cubic ordered Mg0.125Zn0.875Se (space group F-43m), substitutional gold on the zinc site, chemically ordered alloy, 4b site, 4 Se neighbors, mean bond length 2.47 Å
functional: DD-RSH-CAM
remark: a charge may not be stable; this method missed its lab check on levels
zero phonon line (electron capture at charge 0): 2.09 eV
relaxation energy (electron capture at charge 0): 0.24 eV
mean phonon energy (electron capture at charge 0): 25 meV
lower bound on the Huang Rhys factor (electron capture at charge 0): 9.7
classical barrier to nonradiative capture (electron capture at charge 0): 3.60 eV
emission peak if radiative (electron capture at charge 0): 1.85 eV

cubic ordered Mg0.25Zn0.75Se (space group P-43m), substitutional zirconium on the magnesium site, ordered phase of the alloy
functional: HSE06
zero phonon line (hole capture at charge +1): 1.48 eV
relaxation energy (hole capture at charge +1): 0.33 eV
mean phonon energy (hole capture at charge +1): 24 meV
lower bound on the Huang Rhys factor (hole capture at charge +1): 13.7
classical barrier to nonradiative capture (hole capture at charge +1): 0.99 eV
emission peak if radiative (hole capture at charge +1): 1.15 eV

cubic ordered Ga0.25Al0.75P (space group P-43m), substitutional silver on the aluminum site, ordered phase of the alloy
functional: DD-RSH-CAM
zero phonon line (electron capture at charge -1): 1.18 eV
relaxation energy (electron capture at charge -1): 0.19 eV
mean phonon energy (electron capture at charge -1): 34 meV
lower bound on the Huang Rhys factor (electron capture at charge -1): 5.5
classical barrier to nonradiative capture (electron capture at charge -1): 1.32 eV
emission peak if radiative (electron capture at charge -1): 0.99 eV

ZrSiO4 (space group I41/amd), Ru on Zr's site
functional: r²SCAN with HSE06 band edges
zero phonon line (electron capture at charge 0): 3.52 eV
relaxation energy (electron capture at charge 0): 1.18 eV
mean phonon energy (electron capture at charge 0): 86 meV
lower bound on the Huang Rhys factor (electron capture at charge 0): 13.7
classical barrier to nonradiative capture (electron capture at charge 0): 1.17 eV
emission width at 300 K (electron capture at charge 0): 0.78 eV

rock-salt PbS, substitutional tungsten on the lead site
functional: HSE06
remark: a charge may not be stable; this method missed its lab check on levels
zero phonon line (electron capture at charge +3): 0.46 eV
relaxation energy (electron capture at charge +3): 0.26 eV
mean phonon energy (electron capture at charge +3): 30 meV
lower bound on the Huang Rhys factor (electron capture at charge +3): 8.7
classical barrier to nonradiative capture (electron capture at charge +3): 0.04 eV

monoclinic As2Se3 (space group C2/m), interstitial hydrogen
functional: r²SCAN+rVV10 with HSE06 band edges
remark: a lower state may be missing; this method missed its lab check on levels
zero phonon line (electron capture at charge 0): 0.66 eV
relaxation energy (electron capture at charge 0): 0.35 eV
classical barrier to nonradiative capture (electron capture at charge 0): 0.07 eV